Ru2Ir5 (R-3m) by DFT-r2SCAN => cell volume per atom 14.0 Å³/atom